[HSE] orthorhombic CoSrO2Br (space group Cmcm, #63), Cl-on-Br substitution (Cl_Br), site fraction 1/6: cell spin magnetic moment = 12 Bohr magnetons, largest single-site spin moment (m_max) = 1.812 Bohr magnetons
[r²SCAN] rhombohedral AlGaS3 (space group R32, #155), Sb-on-S substitution (Sb_S) (site 1 of 2), site fraction 1/24: cell spin magnetic moment = 1 Bohr magnetons, largest single-site spin moment (m_max) = 0.249 Bohr magnetons
[r2SCAN+D3(BJ)-ATM] tetragonal AgRb5O2Te (space group P4/mmm, #123), neutral Ag vacancy (V_Ag), 36-atom supercell: cell spin magnetic moment = 1 Bohr magnetons, largest single-site spin moment (m_max) = 0.535 Bohr magnetons
[vdW-DF-C09] CaMn2I6 (space group P-31m), Te substituting for I, 1 in 18: cell spin magnetic moment = 29 Bohr magnetons, largest single-site spin moment (m_max) = 4.468 Bohr magnetons
[GGA-PBEsol] fergusonite gadolinium tantalate (space group C2/c, #15), Bi-on-Ta substitution (Bi_Ta), site fraction 1/4: cell spin magnetic moment = 28 Bohr magnetons, largest single-site spin moment (m_max) = 6.871 Bohr magnetons
[r²SCAN] Ag2CuPO4 (space group P1), neutral Ag vacancy (5-fold site), 32-atom cell: cell spin magnetic moment = 1 Bohr magnetons, largest single-site spin moment (m_max) = 0.371 Bohr magnetons
[GGA-PBEsol] tetragonal SnMnNa2Se4 (space group I-4, #82), neutral Sn vacancy (V_Sn), 32-atom supercell: cell spin magnetic moment = 0.000 Bohr magnetons, largest single-site spin moment (m_max) = 3.410 Bohr magnetons
[mTASK] hexagonal GaVO3 (space group P63/mmc, #194), In-on-Ga substitution (In_Ga), site fraction 1/8: cell spin magnetic moment = 16 Bohr magnetons, largest single-site spin moment (m_max) = 2.036 Bohr magnetons